the aqueous equilibrium [Zn(C3H2O4)(H2O)4] + C3H2O4²⁻ ⇌ [Zn(C3H2O4)2(H2O)]²⁻ + 3 H2O (ligand, in any protonation state: malonate) was studied in r2SCAN-D4/SMD//B3LYP-D4 with 12 explicit outer waters (remark: the same calculation in ωB97M-V/SMD missed its lab check; the method's mean absolute error on like measurements is 1.9 log units), where its log₁₀ K<sub>bind</sub> (25 °C) equals 1.4.

Interstitial C atom at a coherent twin interface on the (111) plane of platinum (Pt) (space group Fm-3m) was studied in PBEsol on r2SCAN geometries (remark: not checked against measurements), where its segregation energy at the lowest-energy site in the fault (negative = bound) equals -0.170 eV.

CN-covered Al-terminated RuAl(100) (1.07 nm² cell) was studied in rev-vdW-DF2 (remark: not checked against measurements; the surface itself rearranges), where its average formation energy per adsorbate at a coverage of 9.3 nm⁻², relative to gas-phase CH<sub>4</sub>, NH<sub>3</sub> and H<sub>2</sub> equals 2.39 eV.

Within HSE06 on r2SCAN geometries, F-43m InAs containing 6.6×10²⁰ cm⁻³ of Ge_In defects (3.7% of In sites) (periodic array of neutral dopants, at the undoped r2SCAN+rVV10 lattice, no spin-orbit coupling) (remark: not checked against measurements) is found to have an energy shift on doping of the lowest component of the split conduction band minimum of -0.312 eV, a Bloch spectral weight of the lowest-lying level of the split CB edge of 79 %, a doping-induced shift of the second-lowest level of the split conduction band edge of 0.614 eV and a spectral weight of the second-lowest sublevel of the split CBM of 19 %.

Within r2SCAN meta-GGA, fcc Al(100) under a thin melt-quenched Al2O3 layer (layer of 51 atoms per nm², mean of 2 samples, 128 Å² surface cell) (remark: a learned potential made the layer) is found to have a ⟨d(Al–Al)⟩ for adsorbate–substrate bonds of 2.73 Å and a mean Al-O nearest-neighbour distance for bonds between added atoms and the substrate of 1.83 Å.

Within optB88-vdW//rev-vdW-DF2, the reaction Ni(iPr-dad)2* → Ni(iPr-dad)* + iPr-dad* on Si-terminated NiSi2(111) (iPr-dad: 1,4-diisopropyl-1,4-diazabutadiene) (remark: this method puts whole depositions too far uphill) is found to have a ΔE<sub>r</sub> (each adsorbed species calculated separately) of -3.08 eV.

Within r2SCAN+rVV10, the reaction H2O(g) → OH* + H* (dissociative adsorption; OH goes to the Si atom and H to the Ge atom) at the two atoms of one dimer (bare Si and bare Ge) on clean Si(001)-(2×1) (2.36 nm² cell) is found to have a transition-state interatomic distance of the O–Si bond made in the reaction of 1.80 Å, a transition-state interatomic distance of the H–Ge bond made in the reaction of 1.84 Å, a d(O–H) at the TS (bond cleaved) of 1.30 Å and a lower bound on the imaginary mode frequency at the first-order saddle point of 1300 cm^-1.

Within RPBE-D3//r2SCAN+rVV10, H<sub>2</sub>O adsorbate on the (110) face of chlorinated rutile TiO<sub>2</sub>, 2.6 terminal Cl/nm² and 2.6 bridging Cl/nm² (coverage 0.87 per nm², intact) (remark: not checked against measurements; depends on the slab's thickness) is found to have an adsorption energy, defined as E(adsorbate/surface) − E(surface) − E(free adsorbate) of -1.02 eV.